Calculated properties

A sheet of SnO in Pca21 (2 layers) was studied in rVV10, where its m_h* (harmonic average over directions) equals 3.821 m0.
Within HSE03, the neutral oxygen vacancy (site 2 of 3) in alpha-EuB3O6 (40-atom cell) is found to have a M_tot per cell of 26 μB and a maximum site-projected spin moment of 6.518 μB.
A sheet of Cu2SnCl6 in R-3 (2 layers) was studied in LDA, where its ionization potential equals 6.24 eV.
Neutral copper at an interstitial site in orthorhombic LaAuS2 in #57 (32-atom cell, from the pure elements) was studied in r2SCAN, where its formation enthalpy equals 1.56 eV.
The (001) surface of ScMnGe in P4/nmm (20.2 Å film) was studied in HSE06, where its calculated bandgap equals 0.00 eV.
monoclinic Pb2Si7Ge in #8 was studied in PBEsol, where its enthalpy of formation equals 0.21 eV/atom.
Cu substituting for Co (next to 6 Fe and 2 Mn) in MnFe5Co6 in C2/m (1 in 12) was studied in r2SCAN, where its energy of substitution equals 1.05 eV.
Within PBEsol, Nb8Mo in I4/mmm is found to have a bulk modulus B of 190 GPa.
Within r²SCAN+rVV10, antimony on the molybdenum site in hexagonal W3MoSe4Te4 in #187 (1 in 4) is found to have a calculated widest DOS gap near the Fermi level E_F of 0.381 eV and a calculated E_LUMO − E_HOMO of 0.000 eV.
A neutral native rubidium interstitial in hexagonal Rb2Ag2SeTe in #187 (24-atom cell) was studied in r2SCAN, where its maximum host-atom displacement equals 0.777 angstrom.
A (11-20) slab of trigonal GaAlNP in #156 (5.2 Å film) was studied in PBEsol+D3(BJ), where its calculated bandgap equals 1.03 eV.
Within r²SCAN+D3(BJ)-ATM, a (100) slab of monoclinic PtCuAl4 in #12 (13.4 Å film) is found to have a work function of 4.31 eV.
Within HSE12s, the (010) surface of MgHg2SSe2 in Cmc21 (10.9 Å film) is found to have a calculated bandgap of 1.90 eV.
The (100) surface of MgHfBi in P4/nmm (4.3 Å film) was studied in LDA (remark: doubtful: it includes the strain energy of another functional's geometry), where its E_surf equals 1.28 J/m^2.
Within r²SCAN+D3(BJ), a two-dimensional structure of triclinic AgSeO3 in #2 (1 layer) is found to have a calculated bandgap of 0.63 eV.
Within LDA, the (001) surface of Pt5PdCu6 in P2/m (19.5 Å film) is found to have a work function of 5.71 eV.
Within r²SCAN+rVV10, double perovskite La2NiPtO6 (remark: doubtful: it includes the strain energy of another functional's geometry) is found to have an enthalpy of formation of -2.44 eV/atom.
P substituting for S (site 3 of 3) in CdZn3S3Te in Cm (1 in 12) was studied in LDA (remark: doubtful), where its M_tot per cell equals 0.000 μB and its maximum site-projected spin moment equals 0.000 μB.
Lead on the zinc site in orthorhombic ZnGeO3 in #62 (1 in 8) was studied in HSE06, where its calculated widest DOS gap near the Fermi level E_F equals 1.960 eV and its calculated E_LUMO − E_HOMO equals 1.960 eV.
A neutral Zr vacancy in HfZrTaSi6 in P2 (36-atom cell) was studied in r2SCAN, where its mean radial displacement of the defect's first coordination shell (positive outward) equals -0.060 angstrom and its maximum host-atom displacement equals 0.150 angstrom.
The (100) surface of Zr2PdGe2 in P4/mbm (13.2 Å film) was studied in PBEsol, where its E_surf equals 1.99 J/m^2.
Within r2SCAN, P substituting for Si (site 3 of 5) in Ge3Si5 in P2/m (1 in 20) is found to have an a-axis length of 6.769 angstrom, a b of 3.897 angstrom, a unit-cell edge length c of 12.89 angstrom, a doped-site bond distance d_avg, averaged over the 4 nearest neighbours of 2.398 angstrom and a volumetric strain based on volume per atom of -0.472 %.
Within LDA, the neutral rhodium vacancy in hexagonal Sr3RhN3 in #176 (28-atom cell) is found to have an electronic density of states near the Fermi level (within about 0.4 eV) of 0.758 states/eV per atom.
The neutral sulfur vacancy (3-fold site) in cubic Ni4AuS8 in #216 (26-atom cell, from the pure elements) was studied in HSE06 (remark: doubtful: it includes the strain energy of another functional's geometry), where its formation enthalpy equals 0.18 eV.
Within LDA, a two-dimensional structure of orthorhombic TaSe2 in #64 (2 layers) is found to have a calculated bandgap of 0.00 eV. When bulk TaSe2 (2H, P63/mmc) is measured, the band gap is 0 eV (a metal, no gap).
Within evGW@r²SCAN, arsenic on the oxygen site (site 2 of 4) in alpha-SrTa2O6 (1 in 24) is found to have a calculated E_LUMO − E_HOMO of 2.287 eV.
Within optB88-vdW, Pt8Sn in I4/mmm (remark: doubtful: it includes the strain energy of another functional's geometry) is found to have an enthalpy of formation of -0.06 eV/atom.
tetragonal Hf2Ta2NbC5 in #139 was studied in optB88-vdW, where its electronic density of states near the Fermi level (within about 0.2 eV) equals 0.303 states/eV per atom.
The neutral aluminum vacancy (next to 6 Al, 2 Mo, 2 Nb and 2 Ti) in tetragonal TiNbMoAl5 in #123 (32-atom cell, from the pure elements) was studied in LAK (remark: doubtful: it includes the strain energy of another functional's geometry), where its formation enthalpy equals 2.09 eV.
Within r2SCAN, a (100) slab of orthorhombic Co7Cu in #44 (6.1 Å film) is found to have a work function of 4.44 eV.
Within PBEsol, zinc on the platinum site in monoclinic Ti3Rh2Pt2 in #12 (1 in 8) is found to have an electronic density of states near the Fermi level (within about 0.4 eV) of 0.866 states/eV per atom.
trigonal Na2BeGeAs2 in #156 was studied in r2SCAN, where its a-axis length equals 3.791 angstrom and its unit-cell edge length c equals 10.26 angstrom.